First-principles data

compound; system; theory; remark; mean bond length d_H–Zn from the defect H to its 2 nearest Zn atoms (64-atom host supercell, 1×1×1 k-mesh) [Å]
zinc blende ZnS; S vacancy next to H at an interstitial site, orthorhombic C_2v center, charge q = +1; PBEsol at r²SCAN's lattice; -; 1.789
cubic ZnSe; H at an interstitial site, orthorhombic C_2v center, charge q = -1; PBEsol at r²SCAN's lattice; the structure may be metastable in r2SCAN; 1.755